First-principles data

HfSi3Ta4 (100) in I4/mcm, 10.0 Å thick layer; WC; calculated E_gap 0.00 eV
TiAl2 in I41/amd, neutral Al vacancy (next to 8 Al and 4 Ti), 24-atom cell; PBEsol; mean density of states in a window of roughly ±0.4 eV centred on EF 0.513 states/eV per atom
Pt4Rh (10-11) in R-3m, 9.5 Å thick layer; r2SCAN; average nearest-neighbor distance 2.677 Å; vertical distance between the film's topmost and bottommost nuclei 8.731 Å; smallest interatomic separation 2.628 Å
AcOPZn (100) in P4/nmm, 10.2 Å thick layer; HSE06; average nearest-neighbor distance 2.395 Å; vertical distance between the film's topmost and bottommost nuclei 8.287 Å; smallest interatomic separation 2.328 Å
AlHNaP in P63mc, neutral P vacancy (V(P)), simulation box of 72 atoms; LDA; calculated E_LUMO − E_HOMO 0.000 eV
Ca2CuO3 in Immm, Hf on the Ca site (Hf(Ca)), on 1 of 10 sublattice sites; HISS; mean density of states in a window of roughly ±0.4 eV centred on EF 0.153 states/eV per atom
ordered Sc0.2In0.8N in I4/m; r2SCAN; lattice parameter along the a axis 7.317 Å; cell length c 4.654 Å; ρ_calc 7.654 g/cm3; average nearest-neighbor distance 2.296 Å; smallest interatomic separation 2.286 Å
Ta5Ti2 in I4/mmm, neutral interstitial C atom (C(i)), simulation box of 35 atoms; r2SCAN+D3(BJ); mean density of states in a window of roughly ±0.4 eV centred on EF 1.284 states/eV per atom
Co2MnSn in Fm-3m, Mg on the Co site (Mg(Co)), on 1 of 16 sublattice sites; r2SCAN; mean density of states in a window of roughly ±0.4 eV centred on EF 0.447 states/eV per atom; spin polarization P close to the Fermi level 0.71 %; net spin magnetisation per cell 43.55 μ_B; maximum site-projected spin moment 3.567 μ_B
Y5SnS4 in I4/m, C substituting for S, 1 in 12; HSE06 (remark: doubtful); energy of substitution 2.93 eV
Ba8CuGa2 (110) in C2/m, 10.8 Å thick layer; vdW-DF3-opt2 (remark: doubtful: it includes the strain energy of another functional's geometry); surface energy γ 0.44 J/m^2
Au3Rh2Zn4 (10-10) in P-3m1, 7.4 Å thick layer; PBEsol; E_vac − EF 4.69 eV
FePdSi2Y (100) in I-4m2, 7.9 Å thick layer; PBEsol; average nearest-neighbor distance 2.438 Å; vertical distance between the film's topmost and bottommost nuclei 6.173 Å; smallest interatomic separation 2.273 Å
Mo5Nb2Ti in I4/mmm; PBEsol; mean density of states in a window of roughly ±0.4 eV centred on EF 0.779 states/eV per atom
B4C3Fe4Y3 in I4/mmm, F on the B site (F(B)) (site 1 of 2), F doping level: 25%; mBEEF; mean density of states in a window of roughly ±0.4 eV centred on EF 0.472 states/eV per atom; spin polarization P close to the Fermi level -38.39 %; net spin magnetisation per cell 9.49 μ_B; maximum site-projected spin moment 2.747 μ_B
ZrF4 in P21/c, (001) surface, 15.3 Å film; PBEsol; surface energy γ 0.58 J/m^2
ordered CaMg1.5Zn0.5 in P63/mmc; MACE-MPA-0 (machine-learned potential); GH 18.34 GPa; aggregate Young's modulus Y (VRH) 46.23 GPa; single-crystal elastic constant C11 56.67 GPa; single-crystal elastic constant C12 20.16 GPa; single-crystal elastic constant C13 18.62 GPa; single-crystal elastic constant C33 61.37 GPa
Zn5SSe2Te2 in I-4m2; HISS+SOC; calculated minimum direct band gap 2.087 eV
Cs2CaCl2I2 in I4/mmm, S substituting for Cl, 1 in 10; LDA; net spin magnetisation per cell 1 μ_B; maximum site-projected spin moment 0.669 μ_B
Ti4ZnInN2 in P-6m2, C substituting for N, 1 in 8; PBEsol; mean density of states in a window of roughly ±0.4 eV centred on EF 0.468 states/eV per atom
AlIn6N7 in R3m, Sn on the Al site (Sn(Al)), on 1 of 4 sublattice sites; HSE06 (remark: doubtful); energy of substitution 2.69 eV
Co4Ge4VW3 in Pm; r2SCAN+rVV10; mean atomic volume 12.9 Å3/atom
CdNaO4V in Cmcm, Cl on the O site (Cl(O)) (2-fold site), on 1 of 16 sublattice sites; PBEsol; calculated E_LUMO − E_HOMO 0.277 eV
AsAuTe in P21/c; PET-MAD-S 1.6 (machine-learned potential) (remark: without LO-TO splitting); ω_max(Γ) 211 cm^-1